{"formula": "Y2RuZnC", "sg": "P4/mmm", "xc": "PET-OMat-S (machine-learned potential)", "remark": "without LO-TO splitting", "highest zone-center phonon [cm-1]": 700}
{"formula": "CrFeSr₂Se₆", "sg": "Fm3̄m", "xc": "PET-OMat-S (machine-learned potential)", "remark": "without LO-TO splitting", "highest zone-center phonon [cm-1]": 216}
{"formula": "Mn₃CrRe₂", "sg": "R3̄m", "xc": "r2SCAN meta-GGA", "remark": "without LO-TO splitting", "highest zone-center phonon [cm-1]": 322}
{"formula": "Y₃Li₂NaS₆", "sg": "C2/m", "xc": "DFT (PBEsol)", "remark": "without LO-TO splitting", "highest zone-center phonon [cm-1]": 290}
{"formula": "hcp Hf", "xc": "optB88-vdW", "remark": "without LO-TO splitting", "highest zone-center phonon [cm-1]": 110}
{"formula": "Pt₃LaGe", "sg": "P4mm", "xc": "HSE06 hybrid DFT", "remark": "without LO-TO splitting", "highest zone-center phonon [cm-1]": 285}
{"formula": "Sn₅Ge₁₀C", "sg": "P3m1", "xc": "MACE-MPA-0 (machine-learned potential)", "remark": "without LO-TO splitting", "highest zone-center phonon [cm-1]": 478}
{"formula": "CH₃Br", "sg": "Cmc2₁", "xc": "rVV10", "remark": "without LO-TO splitting", "highest zone-center phonon [cm-1]": 3111}
{"formula": "NaLiH2S2", "sg": "Pm", "xc": "SevenNet-l3i5+D3(BJ) (machine-learned potential)", "remark": "without LO-TO splitting", "highest zone-center phonon [cm-1]": 2607}
{"formula": "Ba₂SnAsBi", "sg": "Cmc2₁", "xc": "MACE-MPA-0 (machine-learned potential)", "remark": "without LO-TO splitting", "highest zone-center phonon [cm-1]": 145}
{"formula": "Mg₄As₂N", "sg": "I4/mmm", "xc": "DFT (PBEsol)", "remark": "without LO-TO splitting", "highest zone-center phonon [cm-1]": 608}
{"formula": "PdRuP", "sg": "F4̄3m", "xc": "DFT (PBEsol)", "remark": "without LO-TO splitting", "highest zone-center phonon [cm-1]": 333}